crystal & space group & functional & k$_{film}$(365 nm) & real part of the film's complex refractive index at 365 nm \\
\hline
HfTiO & Cmmm & r2SCAN, with independent particles & 2.26 & 2.34 \\
Mo4Al3Ge5 & Pm & r2SCAN, with independent particles & 2.27 & 3.88 \\
3R-MoSeS & - & r2SCAN with the gap of HSE06, with independent particles & 2.33 & 3.91 \\
ordered Hg$_{0.5}$Cd$_{0.5}$As$_{2}$ & C222$_{1}$, no. 20 & r2SCAN+rVV10 with the gap of HSE06, with independent particles & 2.55 & 3.38 \\
RhOs$_{3}$SrB$_{4}$ & P$\bar{1}$, no. 2 & r2SCAN, with independent particles & 2.50 & 3.27 \\
Ag3SnGe4P6 & I-42m & r2SCAN with the gap of HSE06, with independent particles & 2.36 & 4.12 \\
Ta$_{3}$DySe$_{6}$ & P6$_{3}$22, no. 182 & r2SCAN with the gap of HSE06, with independent particles & 1.24 & 2.85 \\
AlRu$_{3}$Sc$_{4}$ & Im$\bar{3}$m, no. 229 & r2SCAN, with independent particles & 2.83 & 3.03 \\